Computed values

## H$_{2}$O on the bare niobium (110) surface, coverage 0.81 per nm², intact
r²SCAN+rVV10 results
remark: at best metastable, as a reacted form is lower in r2SCAN+rVV10
shortest adsorbate–surface O–Nb distance: 2.44 angstrom
largest adsorption-induced change in O-H bond length: 0.011 angstrom